Simulation summary

formula; symmetry; theory; remark; result
NbSbO4; Cm, monoclinic; r2SCAN; -; heat of formation -2.24 eV/atom
BaSr2(BO3)2; C2/m, monoclinic; r2SCAN; -; "b-axis hole effective mass 1.0 mₑ; m_h* (⊥ bc plane) 1.4 mₑ; m_h* along c 9.8 mₑ"
CaAu6Si2; P4/mmm, tetragonal; r2SCAN; metallic, and in good metals electrons carry most of the heat; "B/G 5.33; longitudinal elastic wave velocity (v_l) 3.39 km/s; shear-wave speed c_s 1.31 km/s; Debye-averaged speed of sound 1.49 km/s; Debye temperature 168 K; κ_ph,min 0.48 W/(m·K)"
Sr2Fe2OSe2F2; I4/mmm; r2SCAN; -; "oxygen electric field gradient (V_zz) -4.93 ×10²¹ V/m²; EFG asymmetry (O) 0.09; O quadrupolar coupling constant C_Q (absolute value) 3.05 MHz; highest-frequency O NQR line 0.913 MHz; selenium electric field gradient (V_zz) -3.27 ×10²¹ V/m²; EFG asymmetry (Se) 0.00"
YScMg; I4mm; r2SCAN; -; "plasma energy 2.81 eV; rms Fermi velocity ⟨v_F²⟩^(1/2) 3.35 ×10⁵ m/s; ρλ 22.0 ×10⁻¹⁶ Ω m²; ω_p,min 2.57 eV; maximum plasma frequency 2.92 eV; resistivity × MFP along the best axis 21.4 ×10⁻¹⁶ Ω m²"
Rb3LiPa3S8; R-3m, rhombohedral; r2SCAN+rVV10; -; net spin moment 0.20 μB per atom
Cu3B7O13Br; F-43c, cubic; r2SCAN+U; -; "mean Bader basin volume V_Bader of Cu 10.2 Å³; mean Bader basin volume V_Bader of B 1.1 Å³; mean Bader basin volume V_Bader of O 11.1 Å³; mean Bader basin volume V_Bader of Br 30.2 Å³"
Ca2Pt3CuSn4; P-4m2; r2SCAN; -; "colour parameter L* 81; a* coordinate in CIELAB color space -1; b* value 13; CIELAB chroma C* 13"
NaBe2F5; C2, monoclinic; HSE06; -; "computed minimum vertical gap between the valence and conduction bands 9.17 eV; computed electronic band gap E_g with SOC included 9.12 eV"
RbAg3Se2; C2/m, monoclinic; r2SCAN; -; "elastic stiffness C44 12.8 GPa; elastic stiffness C55 12.7 GPa; elastic stiffness C66 10.1 GPa; elastic stiffness C15 -3.8 GPa; elastic stiffness C25 3.4 GPa; elastic stiffness C35 2.6 GPa"
Na2BiInO4; P2/m, monoclinic; r2SCAN with spin–orbit coupling; -; "VB spin splitting 0.00 meV; coefficient α of the SOC-induced valence-band spin splitting 0.00 eV Å; conduction-band spin splitting 0.00 meV; linear spin-splitting coefficient of the conduction band 0.00 eV Å"
Y8CP3Se3; R-3m, rhombohedral; r2SCAN; -; "carbon electric field gradient (V_zz) 0.13 ×10²¹ V/m²; EFG asymmetry (C) 0.00; phosphorus electric field gradient (V_zz) 0.67 ×10²¹ V/m²; EFG asymmetry (P) 0.65; selenium electric field gradient (V_zz) 1.03 ×10²¹ V/m²; EFG asymmetry (Se) 0.43"
ZrGeF6; Cmme, orthorhombic; r2SCAN+rVV10; -; "b-axis hole effective mass 1.0 mₑ; m_h* along c 1.5 mₑ; effective mass of holes in the a direction 22 mₑ"
Sr3ZnTa2O9; P-3m1; r2SCAN; -; "m* of holes parallel to the (001) plane 0.97 mₑ; m_h* along c 1.0 mₑ"
La2NbIr4Ge3; P-4m2, tetragonal; r2SCAN; -; density of states at the Fermi level with spin-orbit coupling 0.64 per eV per atom
La2NiRh; Fm-3m, cubic; r2SCAN; -; "colour parameter L* 79; a* coordinate in CIELAB color space -2; b* value 5; CIELAB chroma C* 6"
SrAcVO4; I4mm, tetragonal; r2SCAN+U; -; in-plane electron effective mass m*_ab 0.58 mₑ
Sr4Pt3Zn; Pmm2, orthorhombic; r2SCAN; -; "colour parameter L* 73; a* coordinate in CIELAB color space -3; b* value 1; CIELAB chroma C* 3"
C8H20Cu3N2O14P4; P-1, triclinic; r2SCAN+rVV10; -; "∂E_g/∂p -17.0 meV/GPa; computed band gap volume deformation potential 0.53 eV; computed slope of the minimum direct gap vs. ln(V/V_0) 0.70 eV; d ln M/d ln V 0.02; inverse volume compressibility 31.2 GPa"
Zn3NF3; Pm-3m, cubic; r2SCAN shifted to the HSE06 gap; -; "lowest photon energy with direct absorption coefficient α_dir ≥ 10 μm⁻¹ 4.90 eV; direct absorption coefficient at 589 nm 0.00 per μm; ideal solar conversion efficiency of a 0.5 micron thick PV cell without phonon-assisted absorption 0.0 %"
MoCrGaC; P63mc; r2SCAN; -; "Cr–C nearest-neighbor distance 2.00 Å; Mo–C nearest-neighbor distance 2.13 Å; Cr–Ga nearest-neighbor distance 2.73 Å"
Mg4Pd2Sn5; P2/m, monoclinic; r2SCAN; -; "imaginary dielectric function ε_2 (interband only) at 0.5 eV 127; imaginary dielectric function ε_2 (interband only) at 0.75 eV 90; imaginary dielectric function ε_2 (interband only) at 1 eV 62; imaginary dielectric function ε_2 (interband only) at 1.25 eV 42; imaginary dielectric function ε_2 (interband only) at 1.5 eV 31; imaginary dielectric function ε_2 (interband only) at 2 eV 22"
Ag2ReF7; C2/c; r2SCAN; -; "antiferromagnetic transition temperature 4.7 K; mean-field critical temperature 20 K; Weiss temperature -23 K; magnon bandwidth 5.7 meV; maximum magnon velocity v_max 3.6 km/s; velocity of the slowest spin waves 0.10 km/s"
FeRh2Zn; P4/mmm, tetragonal; r2SCAN; -; "Fe 3d PDOS per atom integrated over occupied states 6.4; occupied Fe 3d band centre relative to E_F -3.82 eV; Rh 4d PDOS per atom integrated over occupied states 8.6; occupied Rh 4d band centre relative to E_F -2.48 eV; Zn 3d PDOS per atom integrated over occupied states 10; occupied Zn 3d band centre relative to E_F -6.87 eV"